Computed values

PET-MAD-S 1.6 (machine-learned potential) run on Ti2CN (space group R-3m), neutral Ti vacancy defect (next to 6 N), 32-atom cell, from the pure elements finished: formation energy = 4.51 eV